Calculated properties

Q: What does r²SCAN+rVV10 give for cubic Ta3Nb (Fm-3m) (remark: doubtful: it includes the strain energy of another functional's geometry)?
A: The energy of mixing from Ta and Nb in the Im-3m structure is 2.690 meV/atom.